Simulation summary

* Mn₂AlO₄ in No. 62: r2SCAN+U Al-site Vzz -2.93 ×10²¹ V/m², EFG asymmetry parameter η at the Al site 0.84, Al NQCC (absolute value) 10.4 MHz, highest Al NQR frequency 2.82 MHz
* C8H16B2CaN4 in Ccce: r2SCAN+rVV10 Ca-site Vzz 0.70 ×10²¹ V/m², EFG asymmetry parameter η at the Ca site 0.06, Ca NQCC (absolute value) 0.693 MHz, highest Ca NQR frequency 0.148 MHz, B-site Vzz 0.51 ×10²¹ V/m², EFG asymmetry parameter η at the B site 0.92
* NH4AsO2 in P21/c: r2SCAN+rVV10 N-site Vzz 0.63 ×10²¹ V/m², EFG asymmetry parameter η at the N site 0.58, N NQCC (absolute value) 0.310 MHz, highest N NQR frequency 0.277 MHz, As-site Vzz -29.6 ×10²¹ V/m², EFG asymmetry parameter η at the As site 0.37
* LaHO (lanthanum oxyhydride) in No. 129: r2SCAN meta-GGA O-site Vzz -0.43 ×10²¹ V/m², EFG asymmetry parameter η at the O site 0.20, O NQCC (absolute value) 0.264 MHz, highest O NQR frequency 0.078 MHz, H-site Vzz -0.066 ×10²¹ V/m², EFG asymmetry parameter η at the H site 0.39